Au$_2$Pd$_5$Te [I4/mmm]
functional: r2SCAN meta-GGA
n(Te 5p) per atom summed over filled states: 3.8
occupied Te 5p band centre relative to E$_F$: -5.44 eV

F$_4$H$_7$N [R3c]
functional: r2SCAN+rVV10
n(N 2p) per atom summed over filled states: 4.2
occupied N 2p band centre relative to the VBM: -4.25 eV
n(H 1s) per atom summed over filled states: 0.4
occupied H 1s band centre relative to the VBM: -4.52 eV
n(F 2p) per atom summed over filled states: 5.6
occupied F 2p band centre relative to the VBM: -1.12 eV

orthorhombic potassium palladium protactinium sulfide K2Pd3PaS6 [No. 69]
functional: r2SCAN meta-GGA
n(K 3p) per atom summed over filled states: 6.0
occupied K 3p band centre relative to E$_F$: -14.68 eV
n(Pd 4d) per atom summed over filled states: 8.9
occupied Pd 4d band centre relative to E$_F$: -3.60 eV
n(Pa 6d) per atom summed over filled states: 2.8
n(Pa 5f) per atom summed over filled states: 1.6

O$_{12}$Sr$_4$TaTi$_3$ [Im$\bar{3}$m]
functional: r2SCAN+U
n(Ti 3d) per atom summed over filled states: 2.0
occupied Ti 3d band centre relative to E$_F$: -5.72 eV
n(Ta 5d) per atom summed over filled states: 2.5
occupied Ta 5d band centre relative to E$_F$: -7.18 eV
n(O 2p) per atom summed over filled states: 5.1
occupied O 2p band centre relative to E$_F$: -5.39 eV